Calculated properties

amorphous In-Ga-Zn-O (In:Ga:Zn = 4:1:1), In atom (neighbours O at 2.14, 2.16, 2.16, 2.21, 2.34 and 2.39 Å; nearest metal Zn at 3.07 Å; 2.65 Å from the defect) at interstitial H (charge +1; as a hydroxyl; nearest metals In at 2.5 Å, In at 2.6 Å, In at 2.6 Å, In at 2.7 Å and Ga at 2.8 Å) / HSE06 ΔSCF on r²SCAN geometries (remark: not checked against measurements; a learned potential made the glass; without the cell's charged background, about 0.2 eV higher per unit of positive charge) / core-level In 3d binding-energy shift (relative to its element's mean in the defect-free film) 0.52 eV
Al(CH3CH(CH2)CH3)2(dmap) adsorbed on Al/Cu-terminated η2-CuAl(001) (axes b < c < a), dmap: 1-dimethylamino-2-propoxide / optB88-vdW//rev-vdW-DF2 (remark: the same calculation in rev-vdW-DF2 missed its lab check) / adsorption energy (negative if bound) -2.50 eV / formation energy (against Al(s), CH4(g), H2O(g), NH3(g) and H2(g)) 5.23 eV
titanium monosilicide (No. 62), Br diffusing interstitially, at rest Br takes a site of Si and pushes that atom out / RPBE on rescaled r²SCAN geometries (remark: not checked against measurements; the lowest interstitial has a host atom off its site, which may take a high barrier to reach; in the undisturbed crystal it would dissolve less, bind to vacancies more strongly and perhaps move faster; the small cell strains the interstitial, raising its energy; the small cell strains the saddle, raising its energy; reaching this path from the most stable site may cost more) / migration barrier for diffusion along [010] (without zero-point energy) 1.38 eV / migration barrier for diffusion along [010] (with zero-point energy from r2SCAN) 1.38 eV
w-aluminum nitride, Ca–Ca defect pair (CaAl–CaAl), charge +1, spin 3/2, about C1 symmetry, nucleus: Ca with 5 N at 2.17 to 2.89 Å, part of the defect, 2.22 Å from the atom with the most spin / DD-PBE0 on HSE06 geometries (remark: the ground state is unsure; the isotropic part lacks core polarization) / isotropic ⁴³Ca hyperfine coupling a -11.2 MHz / axial ⁴³Ca hyperfine coupling b (A∥ = a + 2b) -2.39 MHz
4H-silicon carbide, F–Cl defect pair (F$_{i}$–Cl$_{C}$), 4H polytype, charge -1, spin 1/2, on the hexagonal site of C, about C1 symmetry / HSE / net spin on all the C atoms 0.29 electrons / net spin on all the Cl atoms 0.02 electrons / net spin on all the F atoms 0.00 electrons / net spin on all the Si atoms 0.68 electrons
wurtzite GaN (P63mc), Ca on Ga's site next to interstitial Be, charge +1, C1 but nearly Cs symmetry / RPBE at r²SCAN's lattice (remark: further local modes may be missing) / bond length Be-N (the shortest at the defect) 1.600 Å
monoclinic hafnia, Ta–La defect pair (TaHf–LaHf), charge -1, spin 1/2, about C1 symmetry, nucleus: Ta with 7 O at 1.98 to 2.25 Å, part of the defect and with the most spin / HSE (remark: transition-metal guests' couplings missed their lab check; much of the isotropic part may be the PAW potential's error; the PAW potential made test molecules' isotropic parts too large; the orbital term is left out, and may be large; the isotropic part lacks core polarization; in a test radical the isotropic part was over 25% off the all-electron value) / principal ¹⁸¹Ta hyperfine value (smallest in size) -344 MHz / principal ¹⁸¹Ta hyperfine value (middle in size) -430 MHz / principal ¹⁸¹Ta hyperfine value (largest in size) -599 MHz
indium gallium zinc oxide (No. 160), Au interstitial defect (Au$_{i}$), in the growth that favours it most, with chemical potentials relative to the elements of 0 eV for Au / r²SCAN with HSE06 band edges + a hydrogenic model with r²SCAN's band mass (remark: a lower state may be missing; not checked against measurements) / formation energy with Fermi level at valence band top (charge 0) 4.51 eV
amorphous GaZnO_x (Ga/Zn = 5/1), O atom (bonded to 3 Ga; 3.08 Å from the defect) at an O vacancy (charge 0; the missing O was bonded to 3 Ga; nearest metals Ga at 1.5 Å, Ga at 1.5 Å, Ga at 2.4 Å, Ga at 2.9 Å and Ga at 3.3 Å) / r²SCAN (remark: not checked against measurements; a learned potential made the glass; with the core hole its sign may differ) / initial-state O 1s binding-energy shift (relative to its element's mean in the defect-free film) -0.81 eV / initial-state O 1s binding-energy shift (relative to the same atom without the defect) -0.10 eV
F_S in free-standing monolayer 2H-MoS$_2$ under 4% biaxial tensile strain / dielectric-dependent range-separated hybrid r²SCAN / most stable charge with Fermi level in mid gap 0.00 e / highest stable charge 1 e / lowest stable charge 0.00 e
hexagonal lanthana, N–Ge defect pair (NO–GeLa), charge +1, spin 1/2, on the O site with 4 La at a mean 2.39 Å, about C1 symmetry, nucleus: La with 7 O at 2.34 to 2.88 Å and 1 N at 3.04 Å, 3.04 Å from the atom with the most spin / HSE (remark: this charge is never the stable one) / net spin on the atom (in its Voronoi cell) -0.004 electrons / net d spin on the atom (in its PAW sphere) -0.002 electrons
NH$_2$-terminated α-cristobalite SiO$_2$(101) (4.9 NH$_2$/nm²), Si atom (in Cl5Si2; bonded to 2 Cl and Si, and to N of the surface) of the adsorbed product of the step N-H* + Si2Cl6 → N-Si(SiCl3)Cl2* + HCl (SiCl3 = trichlorosilyl), coverage 0.61 per nm² / HSE06 ΔSCF on r²SCAN+rVV10 geometries (remark: not checked against measurements; one of several forms of this termination; the surface is metastable, as it has a lower form; the product may have lower forms) / core-level Si 2p3/2 binding-energy shift (relative to Si bonded to 3 Cl and Si in gaseous Si2Cl6) -2.11 eV